HfTaNbC3 (I4mm) / DFT-PBE / bulk modulus: 288 GPa